First-principles data

Ba2Si5N8 (space group Pmn2_1, No. 31) / r2SCAN / rms vibrational amplitude of barium along a single axis at T = 298 K 0.074 Å / rms vibrational amplitude of silicon along a single axis at T = 298 K 0.052 Å / rms vibrational amplitude of nitrogen along a single axis at T = 298 K 0.068 Å
double perovskite strontium copper tungstate / r2SCAN / rms vibrational amplitude of strontium along a single axis at T = 298 K 0.091 Å / rms vibrational amplitude of copper along a single axis at T = 298 K 0.074 Å / rms vibrational amplitude of tungsten along a single axis at T = 298 K 0.062 Å / rms vibrational amplitude of oxygen along a single axis at T = 298 K 0.099 Å
ScAgO2 (space group P6_3/mmc, No. 194) / r2SCAN / rms vibrational amplitude of silver along a single axis at T = 298 K 0.111 Å / rms vibrational amplitude of scandium along a single axis at T = 298 K 0.075 Å / rms vibrational amplitude of oxygen along a single axis at T = 298 K 0.078 Å
BeGeN2 (space group Pna2_1, No. 33) / r2SCAN / rms vibrational amplitude of beryllium along a single axis at T = 298 K 0.066 Å / rms vibrational amplitude of germanium along a single axis at T = 298 K 0.049 Å / rms vibrational amplitude of nitrogen along a single axis at T = 298 K 0.057 Å
AlNiMnTi (space group F-43m, No. 216) / r2SCAN / rms vibrational amplitude of titanium along a single axis at T = 298 K 0.058 Å / rms vibrational amplitude of manganese along a single axis at T = 298 K 0.057 Å / rms vibrational amplitude of nickel along a single axis at T = 298 K 0.060 Å / rms vibrational amplitude of aluminum along a single axis at T = 298 K 0.063 Å
Heusler YPd2Pb (space group Fm-3m) / r2SCAN / rms vibrational amplitude of yttrium along a single axis at T = 298 K 0.111 Å / rms vibrational amplitude of palladium along a single axis at T = 298 K 0.168 Å / rms vibrational amplitude of lead along a single axis at T = 298 K 0.106 Å
Cu2HgGeTeS3 (space group Cm) / r2SCAN / rms vibrational amplitude of copper along a single axis at T = 298 K 0.134 Å / rms vibrational amplitude of mercury along a single axis at T = 298 K 0.153 Å / rms vibrational amplitude of germanium along a single axis at T = 298 K 0.094 Å / rms vibrational amplitude of tellurium along a single axis at T = 298 K 0.104 Å / rms vibrational amplitude of sulfur along a single axis at T = 298 K 0.104 Å
W3Lu2Ba6O18 (space group R-3m, No. 166) / r2SCAN / rms vibrational amplitude of barium along a single axis at T = 298 K 0.085 Å / rms vibrational amplitude of lutetium along a single axis at T = 298 K 0.059 Å / rms vibrational amplitude of tungsten along a single axis at T = 298 K 0.057 Å / rms vibrational amplitude of oxygen along a single axis at T = 298 K 0.094 Å
Ba7NbB6O18 (space group R-3, No. 148) / r2SCAN / rms vibrational amplitude of barium along a single axis at T = 298 K 0.101 Å / rms vibrational amplitude of niobium along a single axis at T = 298 K 0.074 Å / rms vibrational amplitude of boron along a single axis at T = 298 K 0.090 Å / rms vibrational amplitude of oxygen along a single axis at T = 298 K 0.111 Å
YAsP4 (space group P21/m) / r2SCAN / rms vibrational amplitude of yttrium along a single axis at T = 298 K 0.081 Å / rms vibrational amplitude of arsenic along a single axis at T = 298 K 0.086 Å / rms vibrational amplitude of phosphorus along a single axis at T = 298 K 0.084 Å
Rh2O3(II)-type alumina / r2SCAN / rms vibrational amplitude of aluminum along a single axis at T = 298 K 0.054 Å / rms vibrational amplitude of oxygen along a single axis at T = 298 K 0.057 Å
La3Si2O8F (space group C2/c) / r2SCAN / rms vibrational amplitude of lanthanum along a single axis at T = 298 K 0.076 Å / rms vibrational amplitude of silicon along a single axis at T = 298 K 0.070 Å / rms vibrational amplitude of oxygen along a single axis at T = 298 K 0.091 Å / rms vibrational amplitude of fluorine along a single axis at T = 298 K 0.124 Å